DFT results

clean β-Ga₂O₃(010) slab, ordered monolayer of the thiol C6H6S (R-SH → RS* + H*, R = phenyl, H* on a surface anion), surface density 4.37 molecules per nm², 3 in each cell by rev-vdW-DF2 (remark: this kind of calculation missed its lab check) => monolayer thickness (top atom of the uncoated surface to top atom of the molecules, excluding H) 5.3 Å
bare (0001)-oriented cobalt surface, ordered monolayer of the carboxylic acid C12H24O3 (R-COOH → RCOO* + ½ H2, R = 11-hydroxyundecyl), surface density 5.44 molecules per nm², 2 in each cell by rev-vdW-DF2 (remark: this kind of calculation missed its lab check) => monolayer thickness (top atom of the uncoated surface to top atom of the molecules, excluding H) 16.5 Å
bare (110) surface of RuAl, ordered monolayer of the phosphonic acid C8H19O3P (R-PO(OH)2 → RPO3H* + ½ H2, R = octyl), surface density 3.99 molecules per nm², 1 in each cell by rev-vdW-DF2 (remark: this kind of calculation missed its lab check; r2SCAN+rVV10's magnetism here may be an artefact) => monolayer thickness (top atom of the uncoated surface to top atom of the molecules, excluding H) 10.1 Å
bare NiAl(110), ordered monolayer of the alkyne C14H26 (R-C≡CH → RCC* + ½ H2, R = dodecyl), 3.46 molecules per nm², 2 per cell by rev-vdW-DF2 (remark: this kind of calculation missed its lab check) => monolayer thickness (top atom of the uncoated surface to top atom of the molecules, excluding H) 11.0 Å